DFT results

r2SCAN meta-GGA gives orthorhombic Sr3Ag4In4 (Immm) an electronic density of states at the Fermi level N(EF) of 0.59 per eV per atom.

r2SCAN shifted to the HSE06 gap gives tetragonal AgAlGeS4 (I-4) a lowest photon energy with direct absorption coefficient α_dir ≥ 1 μm⁻¹ of 3.61 eV, a calculated offset of the absorption onset above the band gap of 0.25 eV, a lowest photon energy with direct absorption coefficient α_dir ≥ 10 μm⁻¹ of 3.97 eV, an α_dir(589 nm) of 0.00 per μm and a theoretical maximum power conversion efficiency of a 0.5 μm thick solar cell from direct absorption of 0.8 %.

r2SCAN meta-GGA gives V4GaGeC2 (P-6m2) an elastic constant C11 of 332 GPa, an elastic constant C12 of 98.2 GPa, an elastic constant C13 of 145 GPa, an elastic constant C33 of 320 GPa and an elastic constant C44 of 160 GPa.

r2SCAN meta-GGA predicts that monoclinic InSbO4 (P2_1/c) has a shortest Sb–O distance of 1.95 Å and a shortest In–O distance of 2.09 Å.

r2SCAN+U+rVV10 predicts that cubic Cs2RbVCl6 (Fm-3m) has an opposite-spin valence band edge below the VBM of 0.94 eV and a spin splitting between the conduction band edges of 1.15 eV.

r2SCAN+U predicts that Mn3O5F (C2/m) has a magnetization of 1.32 T and a Fermi-level spin polarization of 100 %.

r2SCAN+rVV10 gives monoclinic La4NBrCl4 (C2/m) a real part of the relative permittivity at 633 nm of -0.95 and an imaginary relative permittivity (2nk) at 633 nm of 5.1.

r2SCAN+rVV10 predicts that the 121Sb Mössbauer effect in rhombohedral CuSbSe2 (R3m) has a Sb Mössbauer shift δ (w.r.t. InSb) of -6.37 mm/s and a signed quadrupole coupling constant (QCC) of Sb of -0.02 mm/s.

r2SCAN + SOC predicts that orthorhombic K2AgAuO4 (Amm2) has a SOC-induced valence-band spin splitting of 8 meV, a linear spin-splitting coefficient for holes of 0.15 eV Å and an energy separation of the spin-split conduction bands of 0.00 meV.

r2SCAN meta-GGA gives Dy5Ge3B (P63/mcm) a B quadrupolar coupling magnitude of 0.579 MHz and a highest-frequency B NQR line of 0.290 MHz.

r2SCAN+rVV10 predicts that monoclinic VOF3 (P2_1/c) has an electron band mass of 36.00 m₀.

r2SCAN meta-GGA predicts that rhombohedral Sr2Mg17 (R-3m) has a plasma frequency of 3.95 eV, a √⟨v_F²⟩ of 5.67 ×10⁵ m/s, an interconnect figure of merit ρλ of 19.0 ×10⁻¹⁶ Ω m², a minimum plasma frequency of 3.87 eV, a largest principal plasma frequency of 4.11 eV and an electrical resistivity times electron mean free path (ρ·λ) for transport along the best axis of 17.6 ×10⁻¹⁶ Ω m².

r2SCAN+U predicts that orthorhombic Li2Mn3SnO8 (Cmc2_1) has a calculated VBM–CBM gap of 1.28 eV.

r2SCAN + SOC gives ZrMo2O8 (C2/m) a SOC-induced valence-band spin splitting of 0.00 meV, a linear spin-splitting coefficient for holes of 0.00 eV Å, an energy separation of the spin-split conduction bands of 0.00 meV and a spin-splitting coefficient αCB of 0.00 eV Å.

r2SCAN+rVV10 gives monoclinic Tl3AtCl2 (C2/c) a ΔE_hull of 59 meV/atom, a density ρ of 6.85 g cm⁻³ and a SOC-corrected formation energy of -0.843 eV atom⁻¹.

r2SCAN meta-GGA predicts that monoclinic Pd3Pt4Al2 (C2/m) has an average volume per atom of 14.7 Å3/atom.